Simulation summary

Compound, Space group, Case, Theory, Remark, Result, experiment
InGaNSb, Cm, in the InAlNSb lattice, vdW-DF-cx, doubtful, electronic density of states near the Fermi level (within about 0.2 eV) 0.221 states/eV per atom, -
Nb3Mo intermetallic, Fm-3m, -, LDA (VWN), -, electronic density of states near the Fermi level (within about 0.2 eV) 1.083 states/eV per atom; average Fermi velocity 5.735 10⁵ m/s, -
potassium lanthanum ruthenium oxide (KLaRu2O6), I-42m, -, LDA, -, electronic density of states near the Fermi level (within about 0.2 eV) 0.734 states/eV per atom; DOS spin polarization near E_F -7.46 %; maximum site-projected spin moment 0.879 μ_B, -
gold cobalt arsenide (AuCoAs2), P-3m1, -, LAK, -, electronic density of states near the Fermi level (within about 0.2 eV) 0.672 states/eV per atom; average Fermi velocity 3.841 10⁵ m/s, -
BaFe2HfO6, P4/mmm, on the lattice of BaAl2HfO6, PBEsol, -, electronic density of states near the Fermi level (within about 0.2 eV) 0.533 states/eV per atom; DOS spin polarization near E_F -59.37 %; maximum site-projected spin moment 1.984 μ_B, -
Cu, Fm-3m, -, optB88-vdW, -, electronic density of states near the Fermi level (within about 0.2 eV) 0.297 states/eV per atom; average Fermi velocity 11.17 10⁵ m/s; Voigt–Reuss–Hill shear modulus 47.34 GPa; E_Hill 127.5 GPa; C11 172.1 GPa; C12 122.1 GPa, "shear modulus = 48 GPa (fcc), Young's modulus = 117 GPa (hard temper), C11 = 168.4 GPa (fcc), C12 = 121.4 GPa (fcc)"
CoTi intermetallic, Pm-3m, -, r2SCAN, -, electronic density of states near the Fermi level (within about 0.2 eV) 0.597 states/eV per atom; DOS spin polarization near E_F 65.99 %; maximum site-projected spin moment 1.392 μ_B, -
Pt2NiPdGe2Si2, Pm, -, AM05, -, electronic density of states near the Fermi level (within about 0.2 eV) 0.291 states/eV per atom, -
Pt3SSe5, P3m1, +1% biaxial strain in the (0001) plane, PBE+D3(BJ), -, electronic density of states near the Fermi level (within about 0.2 eV) 0.226 states/eV per atom; strain energy 2.196 meV per atom; mean biaxial stress (tension positive) 1.908 GPa, -
AuTe2Cl, Cmcm, -, r²SCAN+D3(BJ), doubtful, electronic density of states near the Fermi level (within about 0.2 eV) 0.072 states/eV per atom, -
CoSe, P63/mmc, -, PBE, -, electronic density of states near the Fermi level (within about 0.2 eV) 1.009 states/eV per atom; average Fermi velocity 3.369 10⁵ m/s, -
InAlP2, P-6m2, -, optB88-vdW, doubtful, electronic density of states near the Fermi level (within about 0.2 eV) 0.247 states/eV per atom, -
Fe6CoPt intermetallic, P4/mmm, +3% equibiaxial strain in (001), PBE, -, electronic density of states near the Fermi level (within about 0.2 eV) 0.591 states/eV per atom; DOS spin polarization near E_F -42.40 %; maximum site-projected spin moment 2.754 μ_B, -
AuIn3, P63/mmc, on the lattice of NiIn3, PBE, doubtful, electronic density of states near the Fermi level (within about 0.2 eV) 0.405 states/eV per atom, -
potassium scandium iridium oxide (KScIrO4), I4mm, -, PBEsol, -, electronic density of states near the Fermi level (within about 0.2 eV) 0.656 states/eV per atom, -
TiSe2, P42/nmc, -, PBE, doubtful, electronic density of states near the Fermi level (within about 0.2 eV) 0.244 states/eV per atom, -